Calculated properties

Zr at the Σ13 (510)[001] symmetric tilt grain boundary in fcc Cu (substituting on the most open Cu site, one solute atom per 0.98 nm²) was studied in r²SCAN (remark: this method missed its lab check), where its impurity segregation energy with respect to the substitutional position in bulk Cu (negative = attractive) equals -1.86 eV.
The carbon–carbon complex (C_N–C_Si) in beta-trisilicon tetranitride (lowest-energy structure taken separately for each charge) was studied in DD-r²SCAN (remark: not checked against measurements), where its lowest principal value of the force dipole tensor at defect charge q = -3, Fermi level at the top of the valence band (positive when it dilates the crystal) equals -1.9 eV, its intermediate principal value of the elastic dipole tensor (positive = expansive) for charge state -3, Fermi level at the VBM equals 12.0 eV and its largest eigenvalue of the defect force-dipole tensor at charge -3, with the Fermi level at the valence band edge (positive when the defect expands the lattice) equals 15.0 eV.
An O atom (neighbours Ga at 1.81 Å (which has 4 O), Ga at 1.88 Å (5 O), Zn at 2.07 Å (5 O)) in a-In–Ga–Zn–O with cation ratio In:Ga:Zn = 1:4:1 (non-defective cell, melt-quench realization 5, spectrum broadened by 1 eV, photon energies calibrated using the experimental ZnO peak) was studied in LAK with a full core hole on r²SCAN geometries (remark: not checked against measurements; a learned potential made the glass), where its maximum cross-section σ_max of the 1st of 4 O K-edge absorption peaks equals 0.89 Mb, its absolute height of the 2nd of 4 peaks in the oxygen K-edge absorption spectrum equals 0.91 Mb, its oxygen K-edge X-ray absorption cross section at peak 3 of 4 equals 0.59 Mb and its oxygen K-edge X-ray absorption cross section at peak 4 of 4 equals 0.43 Mb.
An In atom (bonded to 5 O; 3.78 Å from the defect) at an O vacancy (charge +2; the missing O was bonded to 4 In; nearest metals In at 2.2 Å, In at 2.4 Å, In at 2.7 Å, In at 2.8 Å and In at 3.5 Å) in amorphous In-Ga-Zn oxide (In:Ga:Zn = 10:1:1) was studied in HSE06 on r²SCAN geometries (remark: such values missed their lab check, which had only other elements; a learned potential made the glass), where its ¹¹⁵In NQCC (C_Q) equals 204 MHz.
Within r²SCAN on r²SCAN+rVV10 geometries, the reaction In-O + HF → In-F + H-O of one molecule with one In-O bond in amorphous InGaZnO4 network (for one 2.12 Å bond chosen for a low-energy transition state, attacked In bonded to 6 O, leaving O bonded to 1 Zn and 2 In at 116° and 138° to that bond) (remark: the same calculation in r2SCAN+rVV10 missed its lab check on reaction energies; a learned potential made the glass; other bonds change too; the search is unsure in glasses with a metal; the molecule falls apart with no barrier; the attacked bond doesn't fully break) is found to have a reaction energy relative to the gas-phase molecule and the pristine glass (negative = exothermic) of -0.86 eV.
gaseous WCl5(NHtBu) (name: (tert-butylamido)pentachlorotungsten) was studied in ωB97M-V//ωB97X-D3(BJ) (remark: not checked against measurements; far from the other functionals), where its EA_v equals 3.71 eV, its EA_adiab equals 3.98 eV and its vertical photodetachment energy of the anion equals 4.17 eV.
Within HSE06 at r²SCAN's lattice, the aluminum–phosphorus complex (Al_Si–P_Si) in sinoite (disilicon dinitride oxide) (C1 geometry, q = 0) is found to have a length of the defect's P-O bond of 1.514 angstrom.
Within HSE06 on r²SCAN+rVV10 geometries, Lu-doped orthorhombic Pbcn HfO2 with 6.25% of cation sites doped and charge-compensating O vacancies on 1.56% of O sites (-2% biaxial strain relative to the polar phase's (001) plane, lowest-energy orientation for this phase, one Hf30Lu2O63 SQS cell) (remark: not checked against measurements) is found to have a computed energy gap (counting any defect levels) of 5.2 eV.
Within r²SCAN with semicore states, an In atom (bonded to 6 O at 2.09 to 2.24 Å) in amorphous In-Ga oxide (In:Ga = 1:1) (defect-free, quenched sample 5) (remark: such values missed their lab check, which had only other elements; a learned potential made the glass) is found to have a ¹¹⁵In NQCC (C_Q) of -181 MHz.
Within r²SCAN, an O atom (bonded to 2 In and 2 Zn; 2.97 Å from the defect) at an O vacancy holding two H (charge +2; as one H on metal and a hydroxyl; the missing O was bonded to 4 Zn; nearest metals Zn at 1.9 Å, Zn at 2.0 Å, Zn at 2.2 Å, Zn at 2.4 Å and Zn at 2.7 Å) in amorphous indium-zinc oxide (1:5 In:Zn) (remark: not checked against measurements; a learned potential made the glass; without the cell's charged background, about 0.2 eV higher per unit of positive charge; with the core hole its sign may differ) is found to have an initial-state O 1s core-level shift (CLS) from the mean O binding energy in the defect-free film of 0.29 eV and an O 1s binding energy shift in the initial-state approximation, relative to the same atom without the defect of 0.39 eV.
Sc on Al's site next to interstitial N in wurtzite AlN (P63mc) (charge +1, spin 1, about Cs symmetry, nucleus: Sc with 6 N at 2.02 to 2.55 Å, part of the defect, 2.14 Å from the atom with the most spin) was studied in PBEsol on HSE06 geometries (remark: not checked against measurements), where its nuclear quadrupole coupling constant of ⁴⁵Sc equals -40.4 MHz.
Within rev-vdW-DF2, Si2Cl6* → SiCl2SiCl3* + Cl* on Si-terminated NiSi2(111) with 15.6 Si/nm² preadsorbed (lateral cell area: 1.15 nm²) (remark: this method missed its lab check on clean surfaces' barriers) is found to have an E_a from the adsorbed reactant of 0.57 eV and an energy of the activated complex relative to the reactant in the gas phase of 0.12 eV.
Within HSE06, the polar Pca2₁ phase of ZrO2 with 6.25 cat.% Ca and 6.25 cat.% Mo (cell and ions relaxed to zero stress, single Zr28Ca2Mo2O64 SQS cell, single-domain state, 1 along the long axis, 3 along P measured from the fluorite phase) (remark: not checked against measurements) is found to have an effective d33,f of a film clamped by its substrate, along c of -6.48 pm/V.
The boron–antimony complex (B_Ge–Sb_Ge) in germanium (Ge) (C_3v configuration in the 0 charge state, lattice constants fixed at measured values) was studied in HSE06, where its average distance between the defect B and its 3 neighbouring Ge atoms in a supercell of 64 lattice sites sampled at a single k-point equals 2.137 angstrom.
Within LAK on r²SCAN geometries, an O atom (bonded to 1 In, 1 Ga and 1 Zn at 1.87 to 2.14 Å) in amorphous In-Ga-Zn oxide (In:Ga:Zn = 2:3:1) (defect-free, quenched sample 7) (remark: such values missed their lab check; a learned potential made the glass) is found to have a ¹⁷O QCC (C_Q) of -4.19 MHz.
Within rev-vdW-DF2, the band of the antisymmetric Rh-N stretch of NH bonded to N and two Rh (one mode per cell) at the reacting site after the step N2H4 → NHNH2* + H* (N2H4 dissociates at a bond to H) on bare Rh(111) surface (A_cell = 1.0 nm²) (remark: not checked against measurements; the product may have lower forms) is found to have an integrated IR absorption intensity per cell, polarised along the surface normal of 0.0 km/mol.
The magnesium–lithium complex (Mg_Si–Li_i) in α-quartz silicon(IV) oxide (net magnetization 2 μB (q = +1), 1 μB (q = 0)) was studied in r²SCAN + one-dimensional multiphonon theory with HSE06 coupling (remark: the spin is unsure; such values missed their lab check badly, and real capture can be far faster), where its hole capture cross-section σ_p at 300 K via direct multiphonon emission, defect charge q = 0 before capture equals 2.9e-15 cm².
Within HISS, In_As near the HfO2/In-terminated InAs(001) interface (1.1 Å into the InAs from interface 2, the lower cation-terminated (001) face of InAs against HfO2, at a site bonded to 4 In) (remark: one site in one model; a metastable level in HSE06; includes a wider rearrangement of the stack; not converged with the cell's size; its depth differs with its charge; the same calculation in HSE06 missed its lab check) is found to have a +2/+1 trap level above the InAs valence band edge of 0.50 eV.
Tantalum replacing carbon (Ta_C) in 4H-carborundum (4H, C(k) site, q = +2, 1 unpaired e⁻, off-center Ta) was studied in PBEsol (remark: from a small supercell, whose images affect the defect strongly), where its distance r(Ta–C) to the nearest C (counting atoms neighbouring Ta or its initial position) equals 2.28 angstrom, its Ta–C bond-stretching force constant (closest C atom among the neighbours of Ta and of its original site) equals 8.2 eV/Å², its d(Ta–Si) for the 2 closest Si neighboring Ta or its starting site equals 2.34 angstrom, its spring constant for stretching between tantalum and each of the 2 closest silicon atoms adjacent to it or to its initial position equals 16.1 eV/Å², its d(Ta–Si) for the 3rd closest Si neighboring Ta or its starting site equals 2.36 angstrom and its stretching constant k(Ta–Si) for the 3rd nearest Si among atoms neighboring Ta or its starting site equals 12.8 eV/Å².
the reaction SiH3Cl* → SiH2Cl* + H* on Si-terminated tetragonal WSi2(112) precovered with 12.1 F per nm² (1.24 nm² cell) was studied in r²SCAN+rVV10//rev-vdW-DF2 (remark: not checked against measurements; the surface itself rearranges; an adsorbed state may be short-lived; the layer rearranges into a higher form than its reference, and a lower one may exist; the layer has a lower arrangement that the search missed; the search may have missed a lower arrangement of the layer; may include a further rebuilding of the surface), where its Δ_rE for separately adsorbed species equals -0.54 eV.
Within r²SCAN, bismuth diffusion via vacancies in vanadium aluminium carbide (V2AlC) (P63/mmc) (on the Al sublattice, in a pair with one Al vacancy) (remark: this method missed its lab check; may not be converged with the cell's size; diffusion in real samples may be far faster) is found to have an equilibrium-vacancy diffusion activation energy with μ_Al set to bulk Al of 3.22 eV.
the reaction AlH2(CH3)* → AlH2* + CH3* on Al/Cu-terminated θ-CuAl2(101) was studied in r²SCAN+rVV10//rev-vdW-DF2 (remark: the same calculation in rev-vdW-DF2 missed its lab check), where its E_a from the adsorbed reactant equals 0.41 eV and its energy of the activated complex relative to the reactant in the gas phase equals -1.43 eV.
Within r²SCAN+rVV10, the band of the bend of CH bonded to two C (the 2nd highest in wavenumber of 3 such; one mode per cell) at the reacting site after the step aniline → NHPh* + H* (aniline dissociates at a bond to H) on bare Co(0001) surface (A_cell = 0.8 nm²) (remark: the product may have lower forms) is found to have a contribution of the assigned motion to the band of 67 %.
A Ga atom (bonded to 4 O; 3.79 Å from the defect) at an O vacancy (charge +2; the missing O was bonded to 2 Ga; nearest metals Ga at 1.6 Å, Ga at 2.7 Å, Zn at 2.8 Å, Ga at 3.1 Å and In at 3.5 Å) in a-In–Ga–Zn–O with cation ratio In:Ga:Zn = 1:3:2 was studied in LAK on r²SCAN geometries (remark: such values missed their lab check; a learned potential made the glass; includes a lasting rearrangement of the glass), where its ⁷¹Ga C_Q equals 9.1 MHz.
Within r²SCAN on r²SCAN+rVV10 geometries, one H2O molecule in amorphous Y2Si2O7 network (remark: not checked against measurements; a learned potential made the glass; for the intact gas, which may also react with the glass) is found to have a ΔE_sol (free gas → lowest-energy site, negative if exothermic, median over 5 cells) of -0.98 eV.
Zr–N bond cleavage in ZrF3-NHZr(OH)3 (a cluster model of an oxidized zirconium nitride surface) by OH⁻ in aqueous solution (reactants plus 3 explicit H2O, etchant conc. 1 M, hydrolysis route) was studied in ωB97M-V/SMD//B3LYP-D4 (remark: this method missed its lab check; the metal has fewer neighbors than in many solids, so may react far more easily than its film; the metal may hold too few waters; ωB97M-V's barriers on metals are below measured ones; forms with a further bridge, which can be much lower, were left out), where its gas-phase electronic energy term in the Gibbs free energy barrier ΔG‡ at 25 °C equals 57.4 kJ mol⁻¹, its continuum solvation term of the activation Gibbs energy ΔG‡ at 25 °C equals 17.0 kJ mol⁻¹, its ZPE correction to the activation free energy at 25 °C equals 3.6 kJ mol⁻¹, its thermal contribution to the activation enthalpy (excluding zero-point energy) at 25 °C equals -3.7 kJ mol⁻¹ and its entropic contribution (−TΔS‡) to the Gibbs free energy of activation at 25 °C equals 7.6 kJ mol⁻¹.
Within CCSD(T)//ωB97X-D3(BJ), the gas-phase reaction BF3(tetrahydrofuran) + e⁻ → BF3⁻ + tetrahydrofuran⁺ + e⁻ (thf: tetrahydrofuran) (remark: not checked against measurements) is found to have a minimum energy thermochemically required for the reaction at 0 K of 10.78 eV.
One H2O molecule in amorphous La2Si2O7 network (at one cell's bottleneck, in a ring of 2 La, 4 Si and 6 O atoms, centred 1.7 Å from the nearest atom of the undisturbed glass, closest contact H to O 1.52 Å, at the transition state) was studied in r²SCAN+rVV10 (remark: a learned potential made the glass; for the intact gas, which may also react with the glass; a lower path may be missing), where its 7th highest harmonic eigenfrequency of the guest with the glass immobilised equals 400 cm⁻¹ and its 8th highest harmonic eigenfrequency of the guest with the glass immobilised equals 360 cm⁻¹.
O on As's site next to a vacancy of As in zinc-blende GaAs (F-43m) (net spin 0 μB at charge +2 and 1 μB at charge +1, in a metastable form at charge +2) was studied in DD-r²SCAN (remark: one charge is never the lowest (negative U); one vibration describes it poorly; such values missed their lab check), where its Huang–Rhys factor for lattice relaxation after the charge-state change +1 → +2, evaluated in charge state +2 equals 49, its effective vibrational energy ħΩ of the charge +2 state along the +2/+1 configuration coordinate equals 11 meV, its Huang–Rhys factor for lattice relaxation after the charge-state change +2 → +1, evaluated in charge state +1 equals 47, its effective vibrational energy ħΩ of the charge +1 state along the +2/+1 configuration coordinate equals 9 meV and its free-to-bound emission linewidth at 0 K (electron capture in charge state +2) equals 0.12 eV.
A Ga atom (neighbours O at 1.98, 2.01, 2.03, 2.07 and 2.32 Å; H at 1.59 Å; nearest metal In at 3.20 Å; 1.59 Å from the defect) at interstitial H (charge -1; as H on metal; nearest metals Ga at 1.6 Å, Ga at 2.9 Å, In at 3.0 Å, Zn at 3.5 Å and Ga at 3.5 Å) in amorphous In-Ga-Zn oxide (In:Ga:Zn = 3:2:1) was studied in r²SCAN ΔSCF (remark: not checked against measurements; a learned potential made the glass; usually not the lowest form at this charge; without the cell's charged background, about 0.2 eV higher per unit of positive charge), where its Ga 2p XPS binding energy shift vs. the mean over Ga atoms in the defect-free film equals -0.45 eV.
A C atom (bonded to 3 H and N; one of 2 alike) of intact adsorbed SiMe3(NMe2) on clean amorphous Al2O3 surface (coverage 0.90 × 10¹⁴ cm⁻²) was studied in r²SCAN on r²SCAN+rVV10 geometries (remark: one small patch, and a learned potential made the glass; at best metastable, as a reacted form is lower), where its initial-state Bader charge of C (no core hole) equals 0.32 e, its Bader charge of C with the core hole (hole charge included) equals -0.80 e, its core-hole-induced increase in the adsorbate's Bader electron count (overestimates CT) equals 0.09 and its full span of initial-state C 1s XPS shifts within the set of like atoms (highest − lowest) equals 0.12 eV.
Within r²SCAN, an In atom (bonded to 5 O; 2.58 Å from the defect) at interstitial H (charge -1; as a hydroxyl; nearest metals In at 2.5 Å, In at 2.6 Å, In at 2.6 Å, In at 2.7 Å and In at 3.0 Å) in amorphous form of In2O3 (remark: not checked against measurements; a learned potential made the glass; it may ionize in a larger cell; metals trap two of the electrons, and in HSE06 such forms are almost never as stable as charge +1; includes a lasting rearrangement of the glass; without the cell's charged background, about 0.2 eV higher per unit of positive charge; with the core hole its sign may differ) is found to have an initial-state In 1s core-level shift (CLS) from the mean In binding energy in the defect-free film of 0.19 eV and an In 1s binding energy shift in the initial-state approximation, relative to the same atom without the defect of 0.03 eV.